r²SCAN+rVV10 predicts that RbTe2Y (space group No. 164) has a calculated density of 4.79 g/cc, an energy relative to competing phases of 25 meV/atom and a cohesion energy of 4.18 eV per atom. GGA-PBE gives BrNa3O4S (space group No. 160) a calculated density of 2.46 g/cc, an energy relative to competing phases of 44 meV/atom and a cohesion energy of 3.95 eV per atom. r²SCAN+rVV10 predicts that CuHg2InSe4 (space group No. 8) has a calculated density of 7.03 g/cc, an energy relative to competing phases of 31 meV/atom and a cohesion energy of 2.75 eV per atom. r²SCAN gives O4SrTl2 (space group No. 227) a calculated density of 7.99 g/cc, an energy relative to competing phases of 54 meV/atom and a cohesion energy of 3.91 eV per atom. GGA-PBE predicts that STh (space group No. 225) has a calculated density of 9.39 g/cc, an energy relative to competing phases of -213 meV/atom, a cohesion energy of 6.53 eV per atom and a DOS at E_F of 0.68 per eV per atom. Experiment gives it a density of 9.56 g/cm³ (cubic) and a cohesive energy of 6.55 eV per atom (heat of atomization). r²SCAN gives CaF2-type NiSi2 a calculated density of 4.89 g/cc, a cohesion energy of 5.01 eV per atom and a DOS at E_F of 0.268 per eV per atom. In the lab, NiSi2 (Fm-3m) shows a density of 4.803 g/cm³ (cubic). r²SCAN gives CaO3Te (space group No. 4) a calculated density of 4.17 g/cc, an energy relative to competing phases of 16 meV/atom and a cohesion energy of 4.69 eV per atom. r²SCAN+U+rVV10 gives trirutile Fe2O6Te a calculated density of 5.76 g/cc and an energy relative to competing phases of -96 meV/atom. r²SCAN+rVV10 predicts that BaSiO3 (space group P212121) has a calculated density of 4.49 g/cc, an energy relative to competing phases of 7 meV/atom and a cohesion energy of 6.39 eV per atom. In the lab, it shows a density of 4.4 g/cm³. r²SCAN gives BCuPbS3 (space group No. 12) a calculated density of 4.66 g/cc, an energy relative to competing phases of 38 meV/atom and a cohesion energy of 4.11 eV per atom. GGA-PBE predicts that GdNi (space group P63/mmc) has a calculated density of 8.17 g/cc, a cohesion energy of 4.35 eV per atom and a DOS at E_F of 0.78 per eV per atom. When GdNi (CrB type, Cmcm) is measured, the density is 8705 kg/m³ (polycrystal). r²SCAN gives L21 Au2InTi a calculated density of 12.82 g/cc, an energy relative to competing phases of 79 meV/atom, a cohesion energy of 3.82 eV per atom and a DOS at E_F of 0.47 per eV per atom. r²SCAN gives B2OsW2 (space group No. 128) a calculated density of 17.21 g/cc, a cohesion energy of 7.54 eV per atom and a DOS at E_F of 0.28 per eV per atom. r²SCAN+rVV10 gives KPbBrF2 (space group I4mm) a calculated density of 5.54 g/cc, an energy relative to competing phases of -19 meV/atom and a cohesion energy of 3.82 eV per atom. r²SCAN gives LiLuO8W2 (space group No. 82) a calculated density of 7.90 g/cc, an energy relative to competing phases of 33 meV/atom and a cohesion energy of 6.39 eV per atom. r²SCAN+rVV10 predicts that AgAlSiO4 (space group R-3m) has a calculated density of 3.99 g/cc, an energy relative to competing phases of 100 meV/atom and a cohesion energy of 5.78 eV per atom. r²SCAN predicts that Al2V3Mo7O18 (space group P1) has a calculated density of 6.29 g/cc, an energy relative to competing phases of 74 meV/atom, a cohesion energy of 5.97 eV per atom and a DOS at E_F of 0.13 per eV per atom. r²SCAN+U+rVV10 gives MnZrBr6 (space group P-31c) a calculated density of 4.33 g/cc and an energy relative to competing phases of -6 meV/atom. r²SCAN gives SrAc2S4 (space group Cc) a calculated density of 6.03 g/cc, an energy relative to competing phases of -11 meV/atom and a cohesion energy of 5.48 eV per atom. r²SCAN predicts that NaNiSn (space group No. 62) has a calculated density of 5.75 g/cc, a cohesion energy of 3.13 eV per atom and a DOS at E_F of 0.389 per eV per atom. r²SCAN gives Ag2MgY (space group No. 225) (no spin) a calculated density of 6.47 g/cc, a cohesion energy of 3.19 eV per atom and a DOS at E_F of 0.654 per eV per atom. r²SCAN gives H5Ti4 (space group No. 166) a calculated density of 4.28 g/cc, a cohesion energy of 3.78 eV per atom and a DOS at E_F of 0.57 per eV per atom. rev-vdW-DF2 gives H2IRbS (space group No. 51) a calculated density of 2.60 g/cc and an energy relative to competing phases of 32 meV/atom. r²SCAN+rVV10 gives Cs2HfBr4F2 (space group I4/mmm) a calculated density of 4.58 g/cc, an energy relative to competing phases of 68 meV/atom and a cohesion energy of 4.27 eV per atom.